Simulation summary

[r²SCAN ΔSCF] amorphous indium zinc oxide with an atomic In:Zn ratio of 1:3, In atom (neighbours O at 2.14, 2.16, 2.19, 2.26, 2.32 and 2.37 Å; nearest metal Zn at 3.03 Å; 2.49 Å from the defect) at interstitial H (charge +1; as a hydroxyl; nearest metals Zn at 2.3 Å, In at 2.5 Å, In at 2.5 Å, In at 2.7 Å and In at 2.8 Å) (remark: not checked against measurements; a learned potential made the glass; without the cell's charged background, about 0.2 eV higher per unit of positive charge): In 3d core-level binding energy shift relative to the In average in the defect-free film = 0.40 eV
[r²SCAN+rVV10] initially bare rutile SnO2(110), after adsorbing 3.1 H per nm², 1.29 nm² cell (remark: a rebuilt layer, which a real surface needn't reach; electrons probably enter the slab's conduction band, so it's sensitive to the cell and method; sensitive to the slab's thickness): E_vac(modified) − E_vac(unmodified), each relative to the potential deep in the slab = -1.79 eV
[RPBE//r²SCAN+rVV10] otherwise H-covered diamond(111), reaction NH3(g) → NH2* + H* (dissociative adsorption) at two neighbouring top atoms (bare C and bare C), 0.88 nm² cell (remark: not checked against measurements; a structure isn't fully relaxed; its electronic state is in doubt): adsorption energy before reaction (negative if bound) = 0.01 eV, E(product) − E(separated reactants) = -2.51 eV
[HSE06 ΔSCF on r²SCAN+rVV10 geometries] hydroxylated α-Al2O3(0001) surface with 15.3 bridging OH groups per nm², Al atom (bonded to 3 O, and to O of the surface) of intact adsorbed Al(OiPr)3, coverage 0.73 × 10¹⁴ cm⁻² (remark: its lab check passed, but had no case like this; its calibration, in a metal, may not carry over): binding energy E_b of the aluminum 2p3/2 level with respect to the vacuum level of the surface without adsorbates (calibrated to one measured line) = 78.18 eV
[r²SCAN on HSE06 geometries] zinc-blende Si0.5Ge0.5, Ta_Si, an ordered alloy, charge -1, spin 1, about Td symmetry, nucleus: Si with 4 Ge at 2.40 Å, 6.8 Å from the atom with the most spin, mean of 12 alike: Voronoi atomic spin population ρ = 0.001 electrons
[r²SCAN ΔSCF on r²SCAN+rVV10 geometries] α-cristobalite SiO2(101) with 4.9 Q³ silanols/nm², surface O atom (bonded to H and Si, and to Al of the adsorbate; level with the adsorbate-free surface's top heavy atom) beside the adsorbed product of the step O-AlMe(OiPr)* → O-AlHMe* + Me2C=O (earlier: AlMe2(OiPr) monomer binds at O-H and loses Me as CH4), coverage 0.61 × 10¹⁴ cm⁻² (remark: its lab check passed, but had no case like this; the product may have lower forms): binding energy E_b of the oxygen 1s level with respect to the vacuum level of the surface without adsorbates (calibrated to one measured line) = 540.03 eV, XPS chemical shift of O 1s from the substrate component = 2.05 eV, ΔBE_initial(O 1s) vs. substrate peak = 1.69 eV, relaxation contribution to the O 1s chemical shift with respect to the substrate peak = 0.36 eV
[GGA-PBEsol] orthorhombic antipolar HfO2 (space group No. 61, Pbca) containing yttrium on 6.25% and niobium on 6.25% of its cation sites, Hf28Y2Nb2O64 SQS supercell, one configuration, matched to the polar phase's (001) plane at -2% biaxial strain, own lowest-energy orientation (remark: not checked against measurements): film energy relative to the polar orthorhombic phase (Pca2_1) film = -43.4 meV per formula unit
[harmonic transition-state theory on rev-vdW-DF2] the reaction RuCl4* → RuCl3* + Cl* on Ru(0001) precovered with 5.9 Cl per nm², 1.02 nm² cell (remark: this method missed its lab check on clean surfaces' barriers; the barrier may be too high, as the path starts above the reactants' lowest state; any barrier to entering the layer is left out; only an estimate, as no saddle converged; may be too fast, as any rise to the separated fragments isn't counted): common logarithm of the reaction probability per surface collision from the gas phase at 300 °C, layer blocking not included = 0.0
[r2SCAN meta-GGA] amorphous In-Zn oxide (In:Zn = 1:5), O atom (bonded to 4 Zn; 2.76 Å from the defect) at an O vacancy with one H 3.5 Å away (charge -1; as H on metal; the missing O was bonded to 1 In and 3 Zn; the metals nearest to the vacant site are In at 1.6 Å, Zn at 1.9 Å, Zn at 2.6 Å, Zn at 2.6 Å and Zn at 3.0 Å) (remark: such values missed their lab check; a learned potential made the glass; metals trap two of the electrons, and in HSE06 such forms are almost never as stable as charge +1; includes a lasting rearrangement of the glass): ¹⁷O QCC (C_Q) = 1.87 MHz, quadrupolar asymmetry parameter η_Q = 0.15
[ωB97X-D3(BJ)] the transition state of the gas-phase protolysis PtF6 + N2H4 → Pt(NH2NH)F5 + HF, triplet path: length of the Pt-F bond being cleaved = 2.57 Å, bond order (Mayer) of the Pt–F bond undergoing cleavage = 0.18, length of the H-N bond being cleaved = 1.58 Å, bond order (Mayer) of the H–N bond undergoing cleavage = 0.12, Pt-N distance (forming bond) = 2.73 Å, Pt–N Mayer bond order (forming bond) = 0.27
[harmonic transition-state theory on RPBE//rev-vdW-DF2] SiHCl3* → SiHCl2* + Cl* step on NbSi2(10-12) with Si termination and 9.1 Cl per nm² preadsorbed, surface cell area 1.53 nm² (remark: the layer has a lower arrangement that the search missed; the surface itself rearranges; counts from the reactant's rearranged layer; the top may be too high, as its layer is in a higher form than the reactant's; the search may have missed a lower arrangement of the layer; may include a further rebuilding of the surface): common logarithm of the reaction probability per surface collision from the gas phase at 300 °C, layer blocking not included = -36.7
[r²SCAN on r²SCAN+rVV10 geometries] amorphous HfO2 bearing 6.7 OH groups per square nanometer, Si atom (bonded to 3 H and N) of intact adsorbed SiH3(NEt2), coverage 0.84 × 10¹⁴ cm⁻² (remark: one small patch, and a learned potential made the glass): Bader atomic charge q(Si) in the electronic ground state = 2.72 e, QTAIM charge of Si in the presence of the core hole, including the hole's charge = 2.03 e, screening electrons gained by the adsorbate with the core hole (Bader count, which overstates charge transfer) = 0.15
[rev-vdW-DF2] elementary step BH3(ad) → BH2(ad) + H(ad) on acac-modified Rh(111) (ligand density 1.9 nm⁻²), 1.57 nm² cell, acac: acetylacetonate (remark: this method missed its lab check on clean surfaces' barriers; the clean surface's cell may differ in width): transition-state energy relative to that on the clean surface, both referenced to the gas phase = 0.13 eV
[DD-r²SCAN] hexagonal lanthana, C_O, net magnetization 1 μB (q = -1), 0 μB (q = -2) (remark: such values missed their lab check): emission bandwidth at 0 K for electron capture by a center of charge -1 = 0.42 eV
[r2SCAN meta-GGA] amorphous In-Ga-Zn oxide (In:Ga:Zn = 1:4:1), Zn atom (bonded to 4 O; to 5 O without the defect; 2.26 Å from the defect) at an O vacancy holding one H (charge +1; as H on metal; the missing O was bonded to 2 Ga and 1 Zn; nearest metals Ga at 1.9 Å, Ga at 1.9 Å, Zn at 2.3 Å, Zn at 3.6 Å and Zn at 3.7 Å) (remark: such values missed their lab check; a learned potential made the glass): ⁶⁷Zn quadrupolar coupling constant C_Q = 23.5 MHz, quadrupolar asymmetry parameter η_Q = 0.20
[LC-ωPBE-D3(BJ)/SMD//B3LYP-D4] aqueous-phase scission of the tungsten–oxygen bond in WO2(OH)-OWO2OH (a molecular model for WO3) by the F⁻ ion, 3 additional explicit waters, etchant concentration 1 mol L⁻¹, via initial coordination of the entering ligand to the metal, not the lowest route located (remark: this method missed its lab check; the metal has fewer neighbors than in many solids, so may react far more easily than its film; the metal may hold too few waters; ωB97M-V's barriers on metals are below measured ones; forms with a further bridge, which can be much lower, were left out): ΔG‡ at 25 °C (maximum rise in G from the reactants or any prior minimum) = 36.3 kJ/mol
[TASK on r²SCAN geometries] tellurium-doped GaP (F-43m) with a dopant concentration of 7.7×10²⁰ atoms/cm³ (3.12% of the phosphorus replaced), periodic neutral impurities, r2SCAN lattice of the undoped host, spin-orbit coupling neglected (remark: not checked against measurements): band velocity at the Fermi surface normalized to the undoped band's (corrected for the dopant array's band folding) = 1.01, Bloch character of the unfolded band at the Fermi energy = 92 %, Te band character at E_F = 2.4 %, percentage contribution of the replaced atom to the undoped band at the Fermi level = 1.2 %
[HSE06 ΔSCF] Al2O3 on GaN(0001), O atom (bonded to 2 Al at 1.85 to 1.90 Å and 1 Ga at 1.92 Å; 4.5 Å from the defect's centre; 0.8 Å into the amorphous Al2O3 from the interface at the Ga face (0001) of GaN) at an N vacancy (charge +1; 1.5 Å into the GaN from the interface at the Ga face (0001) of GaN) in a stack (remark: atoms' shifts narrowly missed their lab check; one small model of the interface; the glass has partly ordered; includes a wider rearrangement of the stack; atoms move off their sites): O 1s binding energy shift relative to the average inside the defect-free amorphous Al2O3 = -0.89 eV
[r²SCAN with HSE06 band edges] ordered Ga0.25Al0.75P (P-43m, cubic), O_i, ordered phase of the alloy, optimal growth conditions for incorporation, O chemical potential -4.52 eV relative to its elemental reference (remark: a lower state may be missing; not checked against measurements): formation energy in the 0 charge state with the Fermi level at the valence band maximum = 2.77 eV, formation energy in the -2 charge state with the Fermi level at the valence band maximum = 6.04 eV, ΔH_f (E_F = E_VBM + E_g/2) = 2.77 eV
[r²SCAN+rVV10] otherwise H-covered Si(110), band of the Ge-Cl stretch of Cl bonded to Ge (one mode per cell) at the reacting site before the step Cl* + H* → HCl(g) (at two top atoms that face each other across a trough (Ge-Cl and Ge-H)), 1.3 nm² cell: average length of the bonds undergoing the stretching vibration = 2.205 Å, Cartesian interatomic force constant along the bond = 10.5 eV/Å²
[rev-vdW-DF2] the reaction Si2Cl6* → 2 SiCl3* on Si-terminated tetragonal MoSi2(112) precovered with 3.0 (Cp) per nm², 1.65 nm² cell (remark: this method missed its lab check on clean surfaces' barriers; the surface itself rearranges; the layer rearranges into a higher form than its reference, and a lower one may exist; the search may have missed a lower arrangement of the layer; the clean surface's value is doubtful; DFT didn't follow the whole path; the clean surface's cell may differ in width; further bonds break past the saddle): transition-state energy relative to that on the clean surface, both referenced to the gas phase = 1.44 eV
[B3LYP-D4/C-PCM] aqueous cleavage of the Si-O bond of Si(C(CH3)3)(CH3)2-OSiH3 (a cluster model of a silylated oxide or low-k film) by OH⁻, 3 additional explicit H₂O, etchant at 1 mol L⁻¹, associative reaction path (remark: this method missed its lab check): free energy rise between the two structures that determine the ωB97M-V barrier (25 °C) = 110.0 kJ/mol
[binary-encounter-Bethe (BEB) theory on G0W0 levels//ωB97X-D3(BJ)] gaseous Te(OMe)2, name: dimethoxotellurium (remark: this method missed its lab check): maximum of the total ionization cross section σ_ion(E) for electron collisions = 14.7 Å²
[DD-PBE0 on HSE06 geometries] ordered Hf0.5Zr0.5O2 (Pc, monoclinic), Sc_Hf–Si_Hf pair, polar orthorhombic phase, Hf and Zr in alternate (001) planes, charge 0, spin 1/2, about C1 symmetry, nucleus: Sc with 7 O at 2.04 to 2.80 Å, part of the defect, 2.8 Å from the atom with the most spin (remark: not checked against measurements; a lower, rearranged state exists): scandium-45 quadrupole coupling constant (QCC) = -20.6 MHz
[r2SCAN meta-GGA] β-Ga2O3 (C2/m), Ca on Ga's site next to Hf on Ga's site, charge 0, on the Ga site with 6 O at 1.94 to 2.07 Å, atom: O with 2 Ga at 1.86 to 2.02 Å, 1 Hf at 2.09 Å and 1 Ca at 2.35 Å, 2.1 Å from the defect: ground-state q_Bader(O) = -1.34 e, change in O Bader charge relative to the perfect crystal = -0.03 e
[HSE06 ΔSCF on r²SCAN+rVV10 geometries] hydroxylated monoclinic ZrO2(-111) surface (4.5 bridging OH/nm²), N atom (bonded to 2 H and C, and to Zr of the surface; donating an H bond to O) of intact adsorbed (3-aminopropyl)triethoxysilane, coverage 0.75 × 10¹⁴ cm⁻² (remark: its lab check passed, but had no case like this; a bond of the surface opens): binding energy E_b of the nitrogen 1s level with respect to the vacuum level of the surface without adsorbates (calibrated to one measured line) = 404.11 eV
[ωB97X-D3(BJ)] transition state for the gas-phase ligand-exchange reaction RuCl4 + SiH2I2 → RuCl3I + SiH2ClI, on the singlet surface: magnitude of the imaginary vibrational frequency = 92 1/cm, Hirshfeld charge of the first reactant fragment = 0.01 e
[r2SCAN meta-GGA] amorphous In-Ga-Zn-O (In:Ga:Zn = 2:3:1), O atom (bonded to 1 Ga and 3 Zn; 3.12 Å from the defect) at an O vacancy holding one H (charge +1; as H on metal; the missing O was bonded to 2 Ga and 1 Zn; nearest metals Ga at 1.7 Å, Ga at 1.7 Å, Zn at 2.6 Å, Ga at 3.5 Å and Zn at 3.5 Å) (remark: not checked against measurements; a learned potential made the glass; includes a lasting rearrangement of the glass; without the cell's charged background, about 0.2 eV higher per unit of positive charge; with the core hole its sign may differ): initial-state oxygen 1s core-electron binding energy minus its mean value in the film without defects = 0.59 eV, defect-induced initial-state shift in the O 1s binding energy of the same atom = -0.01 eV
[HSE06 ΔSCF] SiO2/Si3N4 interface, N atom (bonded to 3 Si at 1.68 to 1.77 Å; bonded to the added Si; 6.5 Å into the amorphous Si3N4 from the other interface) at interstitial Si (charge 0; 6.6 Å into the amorphous Si3N4 from the interface) in a stack (remark: atoms' shifts narrowly missed their lab check; one small model of the interface; includes a wider rearrangement of the stack; a bond of the stack has broken; not converged with the cell's size): N 1s binding energy shift with respect to the same atom without the defect = -0.62 eV
[TASK on r²SCAN geometries] AlN (P63mc) with Bi on 2.78% of the N sites (1.3×10²¹ cm⁻³), periodic array of neutral dopants, at the undoped r2SCAN lattice, no spin-orbit coupling (remark: not checked against measurements): shift caused by doping in the lowest of the levels split from the top of the valence band = -0.168 eV, spectral weight (SW) of the lowest of the levels split from the top of the valence band = 85 %, valence band edge shift due to doping (second split component from the bottom) = 1.650 eV, SW of the 2nd-lowest VBM sublevel = 8 %
[ωB97M-V/C-PCM//B3LYP-D4] the aqueous cleavage of the Si-Br bond of Si(SiH3)3-Br (a cluster model of silicon after a halogen's etch) by HF2⁻, 1 further explicit water, etchant at 1 mol/L, associative path (remark: this method missed its lab check; with so few waters the separated reactants lie too high, so the etchant seems too reactive): ΔG_RC relative to isolated reactants (T = 25 °C) = 25.8 kJ/mol, ΔG of the adduct intermediate with respect to the separate reactants at 25 °C = -20.9 kJ/mol, relative free energy of the product complex (PC) at 25 °C, with the sum of the isolated reactants set to zero = -42.1 kJ/mol
[HSE06 hybrid DFT] anatase titanium dioxide, N_O, total magnetic moment 1 μB for q = +6 and 0 μB for q = +5, metastable configuration at q = +5 (remark: it has rearranged away from the named sites; one charge is never the lowest (negative U); an unsure charge correction; from an extrapolated curve; such barriers missed their lab check, and real ones can be far lower): classical barrier for electron capture at charge state +6 (configuration-coordinate diagram) = 0.00 eV